Calculated properties

## ordered CdS₀.₆Se₀.₂Te₀.₂ in Imm2
HSE06 hybrid DFT results
remark: doubtful
hole mass (harmonic mean over directions): 0.588 m_e